Formula & Case & Theory & Remark & Activation barrier relative to the start of the reaction pathway [eV] & Transition-state energy relative to the separated reactants [eV] & Activation energy of the reverse reaction [eV] \\
\hline
H/Ge(110) surface, H-covered everywhere but the reaction site & reaction BH3(g) → BH2* + H* (dissociative adsorption) at two bonded surface atoms (bare Ge and bare Ge), 1.36 nm² cell & HSE06-D3(BJ)//r2SCAN+rVV10 & r2SCAN+rVV10 missed its lab check on barriers & 0.21 & -0.92 & 0.52 \\